Formula; Symmetry; Theory; Remark; Formation enthalpy [eV atom⁻¹]
TiTa2Si2C5; P3m1, #156; rMS-RPBEl; doubtful: it includes the strain energy of another functional's geometry; -0.03
SrNb2Pt2; I4/mmm; r²SCAN+SOC; -; -0.39
Sn2NbSr3O9; P-3m1, #164; MACE-MPA-0 (machine-learned potential); -; -2.53
Pd2B; Pnnm, #58; DFT-PBEsol; -; -0.29
NiIrScMg; F-43m, #216; r²SCAN+rVV10; -; -0.57
Ni4YSi; Cmmm, #65; DFT-PBEsol; -; -0.64
VNbCSn; P-6m2, #187; rev-vdW-DF2; -; -0.45
NaCsH2I4; I422, #97; DFT-PBEsol; -; -0.83
Sn2PbSSeTe; I4mm; DFT-r2SCAN; -; -0.42
In2ScLaN4; Cmmm, #65; WC; -; -0.90
Mo2SSe2Te; P3m1, #156; r²SCAN+rVV10; -; -0.46
Zn2Zr3Y2; R3m, #160; PET-MAD-S 1.6 (machine-learned potential); -; -0.19
GaAuSeS; C2, #5; SevenNet-l3i5 (machine-learned potential); -; -0.39
SnPt2Ca2; Immm, #71; AM05; doubtful: it includes the strain energy of another functional's geometry; -0.86
Y4Cu2LiAgC2; I4/mmm; DFT-HSE06; -; -0.14
In2GaBSb3P; Pmm2; DFT-r2SCAN; -; -0.01
RuCoGaGe; F-43m; MACE-MPA-0 (machine-learned potential); -; -0.23
Pt2NaKRb2C4; Cm, #8; mBEEF; doubtful: the cell isn't fully relaxed; -0.15
NiCuPt10; Imm2, #44; PET-OMat-S (machine-learned potential); -; 0.01
ordered TiSi0.5Ge0.5; Cmmm, #65; r²SCAN-L; -; -0.42
RbAgO2; Pmmm; SCAN; -; -0.83
Pt2NbZn; P4/mmm, #123; DFT (LDA); -; -0.68
ZnNi2Ga; P4/mmm; PET-OMat-S (machine-learned potential); -; -0.32
ZnHg2CdS4; P3m1, #156; PET-OMAD-S (machine-learned potential); -; -0.43
ZnGa2In; R-3m, #166; PET-MAD-S 1.6 (machine-learned potential); -; 0.12
AgHS; Aem2, #39; DFT-r2SCAN; doubtful: it includes the strain energy of another functional's geometry; -0.15
Al2RuTi3; P4/mmm, #123; DFT (LDA); -; -0.44
Ru2CoAl3; P4/mmm; MS-PBEl; -; -0.68
InAgPtSc; F-43m, #216; optB88-vdW; -; -0.65
GaAlSrB2O7; R3, #146; MACE-MPA-0 (machine-learned potential); -; -2.76
Na2Mg2AsBi; P4mm; DFT-r2SCAN; -; -0.64
TlIrNbLi; F-43m, #216; RPA@r²SCAN; -; -0.23